Computed values

YBiO<sub>2</sub>F<sub>2</sub> (space group No. 115) by r²SCAN → atomic volume 14.1 A^3/atom
InSn<sub>4</sub>Te<sub>5</sub> (space group No. 166) by r2SCAN+rVV10 → atomic volume 31.2 A^3/atom
ZnInP (space group No. 166) by r²SCAN → atomic volume 20.9 A^3/atom
Hf12ZrN7 (space group R-3) by r²SCAN → atomic volume 15.1 A^3/atom
Ni<sub>2</sub>Rh<sub>6</sub>Zn (space group No. 15) by r²SCAN → atomic volume 13.1 A^3/atom
Mg<sub>6</sub>RhBi<sub>2</sub> (space group No. 71) by r2SCAN+rVV10 → atomic volume 25.0 A^3/atom
HfTaN<sub>3</sub> (space group No. 62) by r²SCAN → atomic volume 10.6 A^3/atom
Ti3Cu4Ge2 (space group P-62m) by r²SCAN → atomic volume 14.0 A^3/atom